Simulation summary

Task: estimate the HISS result for Si on C's site near the interface of nitrided SiO2 on the polar faces of 4H-SiC (0.7 Å into the 4H-SiC from interface 1, the Si face, (0001), of 4H-SiC against nitrided SiO2, at a site bonded to 4 Si) (remark: one site in one model; includes a wider rearrangement of the stack; its rebonding leaves an atom further out short of a bond; not converged with the cell's size; the same calculation in HSE06 missed its lab check).
Answer: effective correlation energy U for defect charge q = +3 -0.93 eV